Simulation summary

[ωB97M-V/SMD//B3LYP-D4 with no outer waters] aqueous [Hf(C6H4O2)(OH)4]²⁻, octahedral, singlet, ligand bound by 2 phenolic O; ligand, in any protonation state: catecholate: Wiberg bond order from Hf to the ligand's phenolic O = 0.50, minimum Hf–OH Wiberg bond order = 0.65, maximum hafnium–hydroxide bond order (Wiberg) = 0.70